First-principles data

monoclinic β-Ga2O3 (C2/m) with 4.17% of the Ga atoms replaced by V (1.6×10²¹ cm⁻³), dopants: neutral and periodic, site neighbors: 6 O, lattice: undoped r2SCAN, site symmetry: m, SOC: off; TASK on r2SCAN geometries (remark: not checked against measurements); mean energy of the majority-spin V d level in the conduction band (above the valence band edge) 5.70 eV; bottom of the majority-spin V d level in the conduction band (above the valence band edge) 5.42 eV; top of the majority-spin V d level in the conduction band (above the valence band edge) 5.85 eV; filling of the majority-spin V d level in the conduction band 0.0 %; share on V of the majority-spin V d level in the conduction band 70 %